RuCp2 adsorbed on α-cristobalite SiO2(101) with 4.9 F per nm², coverage 0.61 per nm², intact
functional: r2SCAN+rVV10
surface deformation energy: 0.01 eV
E_def(adsorbate): 0.00 eV
interaction energy of the deformed adsorbate and surface: -0.48 eV
nonlocal dispersion component of E_ads: -0.36 eV

GaEt3 adsorbed on hydroxylated monoclinic HfO2(-111), with 2.3 terminal OH and 2.3 bridging OH per nm², coverage 0.76 per nm², intact
functional: r2SCAN+rVV10
surface deformation energy: 0.26 eV
E_def(adsorbate): 0.32 eV
interaction energy of the deformed adsorbate and surface: -2.19 eV
nonlocal dispersion component of E_ads: -0.62 eV

octafluorocyclobutane adsorbed on hydroxylated α-Al2O3(0001), with 15.3 bridging OH per nm², coverage 0.73 per nm², intact
functional: r2SCAN+rVV10
surface deformation energy: 0.00 eV
E_def(adsorbate): 0.01 eV
interaction energy of the deformed adsorbate and surface: -0.47 eV
nonlocal dispersion component of E_ads: -0.29 eV

HCl adsorbed on Cl-terminated Si(111), with one Cl on each top Si atom, coverage 0.87 per nm², intact
functional: r2SCAN+rVV10
surface deformation energy: 0.00 eV
E_def(adsorbate): 0.00 eV
interaction energy of the deformed adsorbate and surface: -0.15 eV
nonlocal dispersion component of E_ads: -0.08 eV
change in zero-point energy upon adsorption: 0.02 eV
highest normal-mode wavenumber of the adsorbate in the harmonic approximation: 2920 cm-1

Ta(NtBu)(NEt2)3 adsorbed on hydroxylated monoclinic ZrO2(-111), with 4.5 bridging OH per nm², coverage 0.56 per nm², intact
functional: r2SCAN+rVV10
surface deformation energy: 0.23 eV
E_def(adsorbate): 0.13 eV
interaction energy of the deformed adsorbate and surface: -1.85 eV
nonlocal dispersion component of E_ads: -1.10 eV

CH4 on clean anatase TiO2(101), coverage 0.86 per nm², intact
functional: r2SCAN+rVV10
surface deformation energy: 0.01 eV
E_def(adsorbate): 0.01 eV
interaction energy of the deformed adsorbate and surface: -0.27 eV
nonlocal dispersion component of E_ads: -0.12 eV
change in zero-point energy upon adsorption: 0.04 eV
highest normal-mode wavenumber of the adsorbate in the harmonic approximation: 3156 cm-1

XeF2 adsorbed on hydroxylated wurtzite ZnO(10-10), with 3.0 terminal OH, 3.0 bridging OH and 3.0 H2O per nm², coverage 0.75 per nm², intact
functional: r2SCAN+rVV10
remark: at best metastable, as a reacted form is lower in r2SCAN+rVV10
surface deformation energy: 0.04 eV
E_def(adsorbate): 0.01 eV
interaction energy of the deformed adsorbate and surface: -0.55 eV
nonlocal dispersion component of E_ads: -0.22 eV
change in zero-point energy upon adsorption: 0.01 eV
highest normal-mode wavenumber of the adsorbate in the harmonic approximation: 534 cm-1

SF6 on W(110) with one threefold-hollow O per two surface W atoms in a (2×1) arrangement, coverage 0.88 per nm², intact
functional: r2SCAN+rVV10
remark: at best metastable, as a reacted form is lower in r2SCAN+rVV10
surface deformation energy: 0.00 eV
E_def(adsorbate): 0.00 eV
interaction energy of the deformed adsorbate and surface: -0.32 eV
nonlocal dispersion component of E_ads: -0.26 eV

Si(OEt)4 adsorbed on bare Ru(0001), coverage 0.99 per nm², intact
functional: r2SCAN+rVV10
surface deformation energy: 0.10 eV
E_def(adsorbate): 0.34 eV
interaction energy of the deformed adsorbate and surface: -2.47 eV
nonlocal dispersion component of E_ads: -1.10 eV

AlMe2Cl adsorbed on GaN(10-10), with one F on each top Ga and one H on each top N, coverage 1.01 per nm², intact
functional: r2SCAN+rVV10
remark: at best metastable, as a reacted form is lower in r2SCAN+rVV10
surface deformation energy: 0.19 eV
E_def(adsorbate): 0.32 eV
interaction energy of the deformed adsorbate and surface: -1.91 eV
nonlocal dispersion component of E_ads: -0.37 eV

CO adsorbed on bare β-Mo2N(001), coverage 0.69 per nm², intact
functional: r2SCAN+rVV10
remark: the surface is metastable, as it has a lower form
surface deformation energy: 0.36 eV
E_def(adsorbate): 0.94 eV
interaction energy of the deformed adsorbate and surface: -3.33 eV
nonlocal dispersion component of E_ads: -0.20 eV
change in zero-point energy upon adsorption: 0.04 eV
highest normal-mode wavenumber of the adsorbate in the harmonic approximation: 1330 cm-1

Si(nPr)Cl3 adsorbed on β-Si3N4(0001) with 6.0 F and 6.0 NH per nm², coverage 0.67 per nm², intact
functional: r2SCAN+rVV10
surface deformation energy: 0.01 eV
E_def(adsorbate): 0.02 eV
interaction energy of the deformed adsorbate and surface: -0.55 eV
nonlocal dispersion component of E_ads: -0.37 eV

AlMe3 adsorbed on Ge(100)-(2×1), with one SH and one H on each dimer, and every SH on the same side of the row, coverage 0.78 per nm², intact
functional: r2SCAN+rVV10
remark: at best metastable, as a reacted form is lower in r2SCAN+rVV10
surface deformation energy: 0.15 eV
E_def(adsorbate): 0.21 eV
interaction energy of the deformed adsorbate and surface: -1.15 eV
nonlocal dispersion component of E_ads: -0.30 eV

C2F6 adsorbed on the bare (111) facet of Cu, coverage 1.14 per nm², intact
functional: r2SCAN+rVV10
surface deformation energy: 0.00 eV
E_def(adsorbate): 0.00 eV
interaction energy of the deformed adsorbate and surface: -0.27 eV
nonlocal dispersion component of E_ads: -0.22 eV

N2 on a (2×2)-O overlayer at fcc hollows on Ir(111), θ_O = 1/4 ML, coverage 0.98 per nm², intact
functional: r2SCAN+rVV10
surface deformation energy: 0.15 eV
E_def(adsorbate): 0.02 eV
interaction energy of the deformed adsorbate and surface: -1.01 eV
nonlocal dispersion component of E_ads: -0.19 eV
change in zero-point energy upon adsorption: 0.07 eV
highest normal-mode wavenumber of the adsorbate in the harmonic approximation: 2245 cm-1

Zr(NMe2)4 adsorbed on TiN(111), with a full layer of O in the places of the next N, and H on one O in three, coverage 0.62 per nm², intact
functional: r2SCAN+rVV10
remark: an idealized termination; at best metastable, as a reacted form is lower in r2SCAN+rVV10
surface deformation energy: 0.01 eV
E_def(adsorbate): 0.05 eV
interaction energy of the deformed adsorbate and surface: -0.98 eV
nonlocal dispersion component of E_ads: -0.67 eV

1,3-dimethylimidazol-2-ylidene adsorbed on diamond(100)-(2×1), with one H on each dimer atom, coverage 0.99 per nm², intact
functional: r2SCAN+rVV10
surface deformation energy: 0.00 eV
E_def(adsorbate): 0.00 eV
interaction energy of the deformed adsorbate and surface: -0.52 eV
nonlocal dispersion component of E_ads: -0.39 eV